First-principles data

Calculations on Fe9Co2Mn in #123 with MEAM (force field) yield a V/N of 11.7 A^3/atom.